Simulation summary

PBEsol run on clean Si(001)-2×1, band of the antisymmetric Si-H stretch of SiH3 bonded to Si (one mode per cell) at the reacting site after the step Si2H6(g) → Si2H5* + H* (at the two atoms of one dimer (bare Si and bare C)), 2.4 nm² cell (remark: not checked against measurements; the product may have lower forms; rough, from few k-points) finished: total in-plane IR intensity per cell (both components added) = 10 km/mol